| Formula | Symmetry | System | Method | Result |
|---|---|---|---|---|
| Mn0.75Fe0.25SiO3 | P2_1/c, No. 14 | random solid solution | r2SCAN+U | mean nearest-neighbour Mn–O distance 2.16 angstrom; mean nearest-neighbour Fe–O distance 2.12 angstrom |
| Ca2P2S6 | P2_1/c, No. 14 | As_S defect, 4e site, x = 0.27, y = 0.69, z = 0.95, in the growth limit that most favours the defect | r2SCAN with HSE06 band edges | defect formation energy at mid-gap 1.46 eV |